At the DFT (PBEsol) level, SnGe3Si6 [Imm2] shows a shear modulus (Hill average) of 48.90 GPa, a Young's modulus (Hill average) of 121.6 GPa, a Poisson's ratio (Hill average) of 0.243, a Vickers hardness (empirical estimate) of 7.384 GPa, a longitudinal speed of sound in a polycrystal of 6.151 km/s and a transverse speed of sound in a polycrystal of 3.582 km/s. At the PET-OMAD-S (machine-learned potential) level, tetragonal BeS [P42/mnm] shows a shear modulus (Hill average) of 44.33 GPa, a Young's modulus (Hill average) of 113.2 GPa, an elastic constant C11 of 123.3 GPa, an elastic constant C12 of 65.20 GPa, an elastic constant C13 of 50.60 GPa and an elastic constant C33 of 186.3 GPa.